Calculated properties

* Cu2 In1 Sc8 in C2/m, No. 12: r²SCAN worst-axis ρ0λ 52.9 ×10⁻¹⁶ Ω m², current spin polarisation P 7 %